DFT results

formula & symmetry & case & functional & remark & result \\
\hline
SiO$_2$(101) (α-cristobalite, single SiOH: 4.9 nm⁻²) & - & surface O atom (bonded to Si; accepting an H bond from N, accepting 2 H bonds from O; level with the adsorbate-free surface's top heavy atom) beside reacted N,N'-diisopropyl-N'',N''-dimethylguanidine (turned into C9H22N3 (with H from the slab, with no bond to the surface)), coverage 0.61 per nm² & PBEsol ΔSCF on r2SCAN+rVV10 geometries & its lab check passed, but had no case like this; other products may be lower & O 1s BE (vs. E$_{vac}$ of the adsorbate-free surface, one-point calibration to experiment) 535.56 eV; oxygen 1s core-electron binding energy shift (ΔCEBE) from the same level in the substrate -2.38 eV \\
amorphous silicon oxycarbide with 9% C and no H (modelled as Si42C10O64) & - & one Ar atom, at one cell's lowest site, centred 3.33 Å from the nearest atom of the undisturbed glass, closest contact Ar to O 3.33 Å & r2SCAN on r2SCAN+rVV10 geometries & not checked against measurements; the glass is a bond-switching model & E$_{sol}$ (vs. free gas, < 0 if bound) -0.08 eV \\
adsorbate-free Ru(0001) & - & intact adsorbed (2,4-dimethylpentadienyl)(ethylcyclopentadienyl)ruthenium, coverage 0.99 per nm² & r2SCAN on r2SCAN+rVV10 geometries & partly dissociated, with a bond stretched by over 18% & work function Φ of the adsorbate/substrate system 3.26 eV \\
gaseous SiFClI & - & name: chlorofluoroiodosilyl radical & ωB97X-D3(BJ) & - & Hirshfeld partial charge on silicon 0.32 e; Hirshfeld partial charge on fluorine -0.19 e; Hirshfeld partial charge on chlorine -0.10 e; Hirshfeld partial charge on iodine -0.03 e; Hirshfeld atomic spin population of silicon 0.65; Hirshfeld atomic spin population of fluorine 0.06 \\
B-Ta2O5 & C2/c & Bi on Ta's site & DFT (r2SCAN) & - & bismuth Bader net charge at a total defect charge of +2 2.66 e; bismuth Bader net charge at a total defect charge of 0 2.72 e; bismuth Bader net charge at a total defect charge of -2 2.10 e \\
amorphous In-Ga oxide (In:Ga = 3:1) & - & In atom (neighbours O at 2.13, 2.14, 2.16 and 2.18 Å; H at 1.77 Å; nearest metal In at 3.18 Å; 1.77 Å from the defect) at interstitial H (charge -1; as H on metal; nearest metals In at 1.8 Å, In at 2.0 Å, Ga at 3.3 Å, Ga at 3.4 Å and Ga at 3.5 Å) & DFT (r2SCAN) & such values missed their lab check, which had only other elements; a learned potential made the glass; usually not the lowest form at this charge; includes a lasting rearrangement of the glass & ¹¹⁵In quadrupolar coupling constant C_Q -247 MHz; EFG asymmetry parameter η 0.20 \\
a free-standing (110) film of 8 cation layers cut from monoclinic (P21/c) Hf0.5Zr0.5O2 & - & Hf and Zr in alternate planes, with 5 H2O taken up on each face per 38 Å² cell & r2SCAN+rVV10 & the same calculation in HSE06 missed its lab check; some molecules are loosely bound and turn easily; sensitive to the arrangement of H; the k-mesh can miss a band edge & bulk-based ionization potential (IP) of the surface with higher E$_{vac}$ 6.84 eV; bulk-based ionization potential (IP) of the surface with lower E$_{vac}$ 6.60 eV \\
wurtzite Al0.75Sc0.25N with Mg on 18.8% of the cation sites and compensating vacancies on 6.25% of the N sites & - & stress-free, one quasi-random Al27Sc12Mg9N45 cell, single domain & r2SCAN+rVV10 & not checked against measurements & elastic constant C$_{11}$ 255 GPa; elastic constant C$_{12}$ 133 GPa; elastic constant C$_{13}$ 113 GPa; elastic constant C$_{33}$ 77 GPa; elastic constant C$_{44}$ 98 GPa \\
baddeleyite-type TiO2 with 2 Zr for Ti in 8 formula units & - & one quasi-random cell, stress-free & DFT (PBEsol) & not checked against measurements; these methods wrongly put other TiO2 phases below rutile; the baddeleyite-type cell's phonons weren't tested & total energy with respect to the rutile phase -24.6 meV per formula unit \\
N_O defect in a-In-Ga-O (In/Ga = 1/2) & - & at an O site originally bonded to Ga at 1.87 Å, Ga at 1.88 Å, Ga at 2.04 Å & HSE06 (relaxed in HSE06) & a learned potential made the glass; not checked against measurements, and a related check on crystals missed; one site in one model & (+1/0) charge transition level below the CBM 0.82 eV; (0/-1) charge transition level below the CBM 0.89 eV; (+1/-1) charge transition level above the VBM 2.15 eV; (+1/0) charge transition level above the VBM 2.18 eV; (0/-1) charge transition level above the VBM 2.12 eV \\
a-InGaZnO$_4$ model prepared by cooling at 270 K/ps & - & O atom (of a hydroxyl; neighbours Ga at 1.86 Å (which has 4 O), In at 2.20 Å (5 O); H at 0.967 Å; 0.97 Å from the defect) at interstitial H (charge -1; as a hydroxyl; nearest metals Ga at 2.5 Å, In at 2.7 Å, Zn at 3.0 Å, In at 3.4 Å and In at 3.5 Å) & LAK ΔSCF on r2SCAN geometries & a learned potential made the glass; it may ionize in a larger cell; metals trap two of the electrons, and in HSE06 such forms are almost never as stable as charge +1; without the cell's charged background, about 0.2 eV higher per unit of positive charge & O 1s binding energy relative to the average for oxygen in the defect-free film 2.25 eV \\
first transition state in the aqueous cleavage of the Si-O bond of Si(CH2NH2)(OH)2-OSiH3 (a cluster model of a low-k film or a silane's monolayer) by HF2⁻ & - & 3 further explicit waters, etchant at 1 mol/L, associative path; at this point: Si-F forms & B3LYP-D4/C-PCM & - & length of the Si–O bond to the leaving group 1.674 Å; imaginary frequency magnitude 163 cm-1; forming Si–F bond distance 2.244 Å; angle between the forming bond and the leaving-group bond 175 degrees \\
zinc telluride (ZnTe) & - & cadmium incorporated on the zinc sublattice, neutral, 1e20 defects/cm³ & r2SCAN + T-matrix and Boltzmann transport & this method missed its lab check; a lower structure may have been missed; this charge state may not be the stable one & phononic thermal conductivity k$_{ph}$ at 200 K 21.6 W/m-K; phononic thermal conductivity k$_{ph}$ at 400 K 10.8 W/m-K; phononic thermal conductivity k$_{ph}$ at 600 K 6.87 W/m-K \\
antipolar orthorhombic (Pbca) HfO2 with Al on 12.5% of the cation sites and F on 6.25% of the anion sites & - & stress-free, one quasi-random Hf28Al4O60F4 cell & r2SCAN+rVV10 & - & V/N$_{cation}$ 32.55 Å^3 \\
gas-phase reaction Mg(NiPr2)2 → MgH(NiPr2) + iPrN=CMe2 & - & - & ωB97M(2)//PBE0-D3(BJ) & not checked against measurements; the saddle lies below the separated products & H$_{TS}$ − H$_{reactants}$ at 298 K, single step 121.5 kJ/mol \\
Al(CH$_3$)$_2$Cl$_2$(ads) → Al(CH$_3$)$_2$Cl(ads) + Cl(ads) on NiAl(110) with mixed Al/Ni termination & - & - & RPBE//rev-vdW-DF2 & - & activation barrier relative to the adsorbed reactant 0.45 eV \\